Calculated properties

HSE run on a C dangling bond (backed by three Si) with added F near the interface of SiO2 on the polar faces of 4H-SiC, 0.9 Å into the 4H-SiC from interface 2, the C face, (000-1), of 4H-SiC against SiO2 (remark: one site in one model) finished: M_tot (spin) for charge state 0 = 0.00 Bohr magnetons, shortest bond distance from the F atom, to a neighbouring C, charge state 0 = 1.422 angstrom, IAO partial charge on F (charge state 0) = -0.31 e
HSE run on near-interfacial V_O defect with one N atom added, a-Al₂O₃ on a-InGaZnO₄, a-InGaZnO₄ side of interface 2, d = 2.5 Å (remark: one site in one model) finished: M_tot (spin) for charge state -1 = 0.00 Bohr magnetons, shortest bond distance from the N atom, to a neighbouring Ga, charge state -1 = 1.888 angstrom, IAO partial charge on N (charge state -1) = -1.11 e
HSE run on V_O near the a-SiO₂/a-InGaZnO₄ interface, site with 2 In and 2 Zn neighbors in amorphous InGaZnO₄, 5.3 Å away from interface 2 (remark: one site in one model) finished: M_tot (spin) for charge state +2 = 0.00 Bohr magnetons, shortest Zn-In distance across the vacancy in charge state +2 = 3.61 angstrom
HSE run on O dangling bond (single Si back-bond) near SiO₂ on Si(001), model no. 4, a-SiO₂ side of interface 1, d = 7.4 Å (remark: one site in one model) finished: M_tot (spin) for charge state -1 = 0.00 Bohr magnetons, shortest bond distance from the O atom, to a neighbouring Si, charge state -1 = 1.526 angstrom, IAO partial charge on O (charge state -1) = -1.04 e